Calculated properties

Substitutional Si on the Al site in defect chalcopyrite Al2CdTe4 (2b (0 0 0.5), allowed μ_i giving the lowest defect E_form) was studied in r2SCAN+rVV10 with HSE06 band edges, where its formation energy with Fermi level at valence band top (charge +1) equals -0.59 eV, its formation energy with Fermi level at valence band top (charge 0) equals 1.17 eV and its formation energy with Fermi level at valence band top (charge -1) equals 3.15 eV.